CuRh₂O₄ [I4₁/amd, tetragonal] was studied in DFT (r2SCAN), where its volume-normalised absorption cross-section of a small spherical particle in water over 400–700 nm equals 10 μm²/μm³ and its volume-normalised absorption cross-section of a small spherical particle in water over 700–1350 nm equals 4.7 μm²/μm³.